When orthorhombic LaGaSe2 (space group Pmc2_1) is calculated with r2SCAN+rVV10 shifted to the HSE06 gap, the long-wavelength limit of the optical refractive index n∞ is 3.29, the ε∞ is 10.8, the refractive index at a wavelength of 589 nm is 4.21, the birefringence Δn at long wavelengths is 0.208, the birefringence Δn at 589 nm is 0.787 and the energy at which direct absorption first reaches 1 per micrometre is 1.63 eV.
We ran r²SCAN on monoclinic Pt5Ag3 (space group C2/m) and found that its Pt 5d contribution to N(EF) in states per eV per Pt atom is 1.16 and its Ag 4d contribution to N(EF) in states per eV per Ag atom is 0.12.